We ran optB88-vdW//rev-vdW-DF2 on the reaction Hf(CH3)* → Hf(CH2)* + H* on Hf/N-terminated HfN(100) (remark: the same calculation in rev-vdW-DF2 missed its lab check; the barrier may be too low, as DFT didn't follow the whole path) and found that its activation energy from the adsorbed reactant is 0.59 eV.

We ran rev-vdW-DF2 on the band of the bend of OH bonded to two Zr (mixed with the symmetric Zr-O stretch of OH bonded to two Zr; antisymmetric Zr-O stretch of OH bonded to two Zr; the 4th highest in wavenumber of 4 such; one mode per cell) at the reacting site before the step O-H* + SiMe3(NMe2) → O-SiMe3* + HNMe2 on hydroxyl-covered monoclinic ZrO2(001) with 7.5 bridged OH groups per nm² (1.1 nm² cell) (remark: such values missed their lab check in r2SCAN+rVV10; less sure, as it couples to atoms that were held) and found that its harmonic frequency ω is 490 cm⁻¹.

We ran PBEsol with a finer k-mesh on r²SCAN+rVV10 geometries on a shorted capacitor of polar (Pca21) Hf0.5Zr0.5O2 (001) between N-ended HfN(111) electrodes (8 cation planes thick, ordered alloy, rock-salt HfN strained to fit the film, abrupt single-domain model, polarization counted from cubic fluorite) (remark: the same calculation in r2SCAN+rVV10 missed its lab check; the electrode is strained by up to 5.3%; an electrode reconstructed; sensitive to spin; includes any change in the interface's bonding) and found that its ΔφBn on switching P from pointing toward the electrode to pointing away from it is 0.60 eV.

We ran HSE06 on B on C's site next to B on Si's site in 3C-SiC (F-43m) (3C polytype, charge -1, spin 1/2, about C3v symmetry, nucleus: B with 3 Si at 1.93 Å and 1 B at 2.06 Å, part of the defect and with the most spin) (remark: in a test radical the isotropic part was over 25% off the all-electron value) and found that its a_iso(¹¹B) is 53.6 MHz and its axial part b of the boron-11 hyperfine tensor (where A∥ = a + 2b) is 25.2 MHz.